Simulation summary

According to HSE06, LuRhPt (No. 74) has an electronic DOS in a window of about ±0.2 eV centered on the Fermi energy of 0.705 states/eV per atom.

According to LDA, Zr4C5 (No. 87) (using the Ti4C5 cell parameters) has an electronic DOS in a window of about ±0.2 eV centered on the Fermi energy of 0.336 states/eV per atom.

At the PBEsol level, MgTaCo2 (No. 123) (biaxial ε∥ = +0.8%, (001) plane) shows an electronic DOS in a window of about ±0.2 eV centered on the Fermi energy of 0.820 states/eV per atom, an average electron speed at the Fermi level of 2.670 10⁵ m/s, a spin polarization near EF of 19.60 %, a maximum atom-resolved spin moment of 0.247 Bohr magnetons, an elastic strain energy of 1.754 meV per atom and an average in-plane stress (σxx + σyy)/2 (tensile > 0) of 2.178 GPa.

At the vdW-DF2 level, Mo2RuRh3Si2 (No. 107) (uniaxial strain ∥ [110]: -1.6%) shows an electronic DOS in a window of about ±0.2 eV centered on the Fermi energy of 0.470 states/eV per atom.

At the HSE06 level, NiFeSe2 (No. 115) (remark: not the ground state) shows an electronic DOS in a window of about ±0.2 eV centered on the Fermi energy of 0.217 states/eV per atom, a spin polarization near EF of 86.74 % and a maximum atom-resolved spin moment of 3.644 Bohr magnetons.

At the r²SCAN+SOC level, Mo4Cu3Pt (No. 35) shows an electronic DOS in a window of about ±0.2 eV centered on the Fermi energy of 0.609 states/eV per atom.

According to TM, cubic perovskite SrFeO3 (Pm-3m) (+1.5% uniaxial strain along [001]) has an electronic DOS in a window of about ±0.2 eV centered on the Fermi energy of 0.224 states/eV per atom, a spin polarization near EF of -27.36 %, a maximum atom-resolved spin moment of 2.896 Bohr magnetons, an elastic strain energy of 1.785 meV per atom and a σ (uniaxial, tension positive) of 3.511 GPa. In experiments on unstrained SrFeO3 (cubic perovskite, Pm-3m), the ordered moment is 2.7 μB (for Fe, 77 K, stoichiometric, helical order).

According to r²SCAN+rVV10, Sr2Li3Al4Si (No. 115) (using the Sr2Zn3Al4Si cell parameters) has an electronic DOS in a window of about ±0.2 eV centered on the Fermi energy of 0.402 states/eV per atom.

At the HSEsol+SOC level, PtPd2Si2 (P4/mbm) shows an electronic DOS in a window of about ±0.2 eV centered on the Fermi energy of 0.124 states/eV per atom.

According to r²SCAN+rVV10, Pd (No. 166) has an electronic DOS in a window of about ±0.2 eV centered on the Fermi energy of 2.153 states/eV per atom, an average electron speed at the Fermi level of 2.412 10⁵ m/s, an orientationally averaged unscreened plasma frequency of 6.171 eV, an in-plane Drude plasma frequency of 6.715 eV, a free-carrier plasma energy in the c direction of 4.905 eV and an orientation-averaged ρλ product of 4.754 10⁻¹⁶ Ω m². In experiments on Pd (Fm-3m), the plasma energy is 6.5 eV (crystalline, Drude range up to 0.16 eV, damping 0.16 eV, optical), the plasma energy is 6.5 eV (crystalline, Drude fit) and the plasma energy is 5.5 eV.

At the PBEsol+U level, TlCoF6 (No. 148) shows an electronic DOS in a window of about ±0.2 eV centered on the Fermi energy of 0.537 states/eV per atom, a spin polarization near EF of -100 % and a maximum atom-resolved spin moment of 3.218 Bohr magnetons.

According to optB88-vdW, MgRuPdIn (F-43m) (-2.4% biaxial strain in the (111) plane, other dimensions held) has an electronic DOS in a window of about ±0.2 eV centered on the Fermi energy of 0.426 states/eV per atom, an average electron speed at the Fermi level of 5.433 10⁵ m/s, an elastic strain energy of 19.85 meV per atom and an average in-plane stress (σxx + σyy)/2 (tensile > 0) of -8.488 GPa.

At the r²SCAN level, Sc3HfSn2C2 (P3m1) shows an electronic DOS in a window of about ±0.2 eV centered on the Fermi energy of 0.324 states/eV per atom.

At the LDA level, rock-salt ScSe (No. 225) (biaxial ε∥ = -0.75%, (110) plane) shows an electronic DOS in a window of about ±0.2 eV centered on the Fermi energy of 0.552 states/eV per atom, an average electron speed at the Fermi level of 6.992 10⁵ m/s, an elastic strain energy of 1.166 meV per atom and an average in-plane stress (σxx + σyy)/2 (tensile > 0) of -1.366 GPa.

According to PBEsol, Hf4CO3 (No. 123) (using the Hf4CN3 cell parameters) has an electronic DOS in a window of about ±0.2 eV centered on the Fermi energy of 0.401 states/eV per atom.

According to HSE06, VMoN (No. 129) (using the NbMoN cell parameters) has an electronic DOS in a window of about ±0.2 eV centered on the Fermi energy of 0.420 states/eV per atom.

According to HSE06, TaRh2Zn (No. 123) has an electronic DOS in a window of about ±0.2 eV centered on the Fermi energy of 0.568 states/eV per atom, an average electron speed at the Fermi level of 4.936 10⁵ m/s, a G_Hill of 51.63 GPa, a Young's modulus (Voigt–Reuss–Hill average) of 142.1 GPa, an elastic stiffness c11 of 230.1 GPa and an elastic stiffness c12 of 162.8 GPa.

At the PBEsol level, Zr3Rh2PdAl3 (No. 189) shows an electronic DOS in a window of about ±0.2 eV centered on the Fermi energy of 0.511 states/eV per atom, a G_Hill of 49.16 GPa, a Young's modulus (Voigt–Reuss–Hill average) of 133.4 GPa, an elastic stiffness c11 of 234.1 GPa, an elastic stiffness c12 of 102.5 GPa and an elastic stiffness c13 of 145.7 GPa.

At the HSE06 level, W8Hg (No. 139) (uniaxial strain ∥ [001]: +1.2%) shows an electronic DOS in a window of about ±0.2 eV centered on the Fermi energy of 0.560 states/eV per atom, an elastic strain energy of 2.484 meV per atom and a σ (uniaxial, tension positive) of 4.109 GPa.

According to HSE06, NbPtAl2 (No. 123) (uniaxial strain ∥ [001]: -0.75%) has an electronic DOS in a window of about ±0.2 eV centered on the Fermi energy of 0.356 states/eV per atom and an average electron speed at the Fermi level of 5.404 10⁵ m/s.

At the HSE06 level, CoNi2Zn3 (No. 123) shows an electronic DOS in a window of about ±0.2 eV centered on the Fermi energy of 0.281 states/eV per atom, a G_Hill of 72.15 GPa, a Young's modulus (Voigt–Reuss–Hill average) of 188.0 GPa, an elastic stiffness c11 of 200.3 GPa, an elastic stiffness c12 of 147.2 GPa and an elastic stiffness c13 of 127.5 GPa.

According to mBEEF, MgTaIr2 (No. 123) has an electronic DOS in a window of about ±0.2 eV centered on the Fermi energy of 0.505 states/eV per atom and an average electron speed at the Fermi level of 6.298 10⁵ m/s.

At the optB86b-vdW level, MoNi5 (No. 65) shows an electronic DOS in a window of about ±0.2 eV centered on the Fermi energy of 0.908 states/eV per atom.

According to HSE06, AgZnBi (No. 12) has an electronic DOS in a window of about ±0.2 eV centered on the Fermi energy of 0.206 states/eV per atom.

At the LDA level, Nb2W5 (No. 166) shows an electronic DOS in a window of about ±0.2 eV centered on the Fermi energy of 0.395 states/eV per atom.

At the HSE06 level, BaPt4Cd (F-43m) (+2% biaxial strain in the (001) plane, other dimensions held) shows an electronic DOS in a window of about ±0.2 eV centered on the Fermi energy of 0.481 states/eV per atom, an elastic strain energy of 13.43 meV per atom and an average in-plane stress (σxx + σyy)/2 (tensile > 0) of 5.255 GPa.

According to optB88-vdW, MnOsAl (No. 129) (uniaxial strain ∥ [100]: -1%) has an electronic DOS in a window of about ±0.2 eV centered on the Fermi energy of 0.874 states/eV per atom.

At the r²SCAN level, Mo4B2SnGe (No. 187) shows an electronic DOS in a window of about ±0.2 eV centered on the Fermi energy of 0.466 states/eV per atom.

According to LDA, Mo6RhAl (Pm-3) (remark: doubtful: the average over energy may be far from the value at the Fermi level itself, and can even change the other way) has an electronic DOS in a window of about ±0.2 eV centered on the Fermi energy of 0.954 states/eV per atom.

At the r²SCAN+SOC level, Zr4AgGa (No. 97) shows an electronic DOS in a window of about ±0.2 eV centered on the Fermi energy of 1.036 states/eV per atom.

According to r²SCAN, In3NPSb (No. 156) has an electronic DOS in a window of about ±0.2 eV centered on the Fermi energy of 0.166 states/eV per atom, an orientationally averaged unscreened plasma frequency of 2.129 eV, an in-plane Drude plasma frequency of 2.482 eV, an orientation-averaged ρλ product of 68.03 10⁻¹⁶ Ω m², a product of resistivity and electron mean free path in the ab plane of 51.82 10⁻¹⁶ Ω m² and a ρ × λ parallel to the c axis of 181.6 10⁻¹⁶ Ω m².

According to optB88-vdW, La2Fe2Al2C (No. 12) has an electronic DOS in a window of about ±0.2 eV centered on the Fermi energy of 0.688 states/eV per atom.